First-principles data

Measurements on Cs2ZnCl4 (Pnma) find a density of 3.329 g/cm³ (pycnometry).
Task: estimate the r2SCAN+rVV10 result for Cs2ZnCl4 (P21/m).
Answer: crystal density 3.48 g/cm3, energy relative to the most stable decomposition products 11 meV per atom and cohesive energy of the solid 3.24 eV per atom

In experiments on CaCN2 (R-3m), the density is 2.29 g/cm³ (given as specific gravity).
Task: estimate the HSE06 hybrid DFT result for CaCN2 (R-3m, #166).
Answer: computed direct band gap 5.59 eV, crystal density 2.28 g/cm3 and energy relative to the most stable decomposition products -430 meV per atom

Task: estimate the r2SCAN meta-GGA result for orthorhombic Ba2In2O5.
Answer: crystal density 6.33 g/cm3, energy relative to the most stable decomposition products 1 meV per atom and cohesive energy of the solid 4.88 eV per atom

Experimentally, NaNbO3 (orthorhombic, Pbcm) has a density of 4.55 g/cm³.
Task: estimate the r2SCAN+rVV10 result for ilmenite-type NaNbO3 (R-3, #148).
Answer: crystal density 4.32 g/cm3, energy relative to the most stable decomposition products 9 meV per atom and cohesive energy of the solid 6.06 eV per atom

Q: What does r2SCAN meta-GGA give for NaBa2VO5 (P21/m, #11) (species: CO2 H2O)?
A: The energy released on CO2 uptake is 2.99 eV per molecule, the first-step gravimetric CO2 capacity is 5.1 %, the energy released on H2O uptake is 1.81 eV per molecule and the first-step gravimetric H2O capacity is 1.9 %.

Q: What does r2SCAN meta-GGA give for LiAc4AsTe4 (R-3m, #166)?
A: The crystal density is 7.04 g/cm3, the cohesive energy of the solid is 4.49 eV per atom and the electronic DOS g(EF) is 0.33 per eV per atom.

Q: What does HSE06 hybrid DFT give for Cd2ZnTeO6 (P21/c, #14)?
A: The computed direct band gap is 2.78 eV.

Q: What does HSE06 hybrid DFT give for CoAl3O6 (P2, #3)?
A: The computed energy gap is 4.43 eV.

Q: What does DFT (PBEsol) give for GaAlSiO5 (P-1, #2)?
A: The computed direct band gap is 4.48 eV.

Q: What does r2SCAN+rVV10 give for Zr2ReNi (Fm-3m, #225)?
A: The crystal density is 10.39 g/cm3, the energy relative to the most stable decomposition products is 77 meV per atom, the cohesive energy of the solid is 6.54 eV per atom and the electronic DOS g(EF) is 0.53 per eV per atom.

In the lab, Mo3Ge (Pm-3n) shows a density of 9.7 g/cm³ (cubic).
Task: estimate the r2SCAN meta-GGA result for A15 Mo3Ge (Pm-3n, #223).
Answer: crystal density 9.96 g/cm3, energy relative to the most stable decomposition products -85 meV per atom, cohesive energy of the solid 5.35 eV per atom and electronic DOS g(EF) 0.46 per eV per atom

Task: estimate the r2SCAN meta-GGA result for the (0001) surface of KNb2Se4 (P-3m1).
Answer: surface formation energy 0.05 J/m^2

Task: estimate the HSE06+D3 result for ThNBr (P4/nmm, #129).
Answer: mean atomic volume 20.1 Å3/atom

Task: estimate the r2SCAN+rVV10 result for a (110)-oriented surface of LiBaF3 (Pm-3m, #221).
Answer: ionisation energy 8.39 eV

Task: estimate the DFT (PBE) result for ordered Ba0.5Sr0.5Pt2 (F-43m, #216).
Answer: mean atomic volume 21.0 Å3/atom

Q: What does r2SCAN meta-GGA give for Rh2In2Sn (P-3m1)?
A: The crystal density is 9.61 g/cm3, the energy relative to the most stable decomposition products is -6 meV per atom, the cohesive energy of the solid is 4.24 eV per atom and the electronic DOS g(EF) is 0.42 per eV per atom.